{"compound": "CaIrO3", "space_group": "Cmcm", "method": "r2SCAN", "average linear TEC at T = 1000 K [ppm/°C]": 9.8, "average linear TEC at T = 1300 K [ppm/°C]": 9.9}
{"compound": "Na₂Mn₂O₃", "space_group": "P4₃2₁2", "method": "r2SCAN+U and HSE06", "remark": "signs depend on the cell's orientation", "piezoelectric coefficient d14 [pC/N]": 0.4}